DFT results

Nb₂MoAu₂ [I4/mmm, No. 139], (112) facet / r2SCAN+rVV10 / work function φ 4.3 eV